Calculated properties

O6 Ru2 V1 in P-42_1m
functional: HSE
remark: doubtful: it includes the strain energy of another functional's geometry
energy relative to the P42/mnm ordering: -31.47 meV atom⁻¹